## CaCo2SiP in No. 107, (100) surface, slab thickness = 3.8 Å
DFT (LDA) results
vacuum work function: 4.2 eV

## Ba5Pb3O8 in No. 107
rev-vdW-DF2 results
remark: doubtful: the cell and its end members may not have kept one structure
alloy formation enthalpy from the P4/nmm parent compounds PbO and BaO: -17.99 meV per atom